Computed values

We ran r2SCAN+rVV10 on SiF₄ adsorbate on the clean (110) surface of tantalum (associative (non-dissociative) adsorption at 0.81 nm⁻²) (remark: at best metastable, as a reacted form is lower in r2SCAN+rVV10) and found that its shortest bond from adsorbate F to surface Ta is 2.17 Å and its largest change in Si-F bond length on adsorption is 0.205 Å.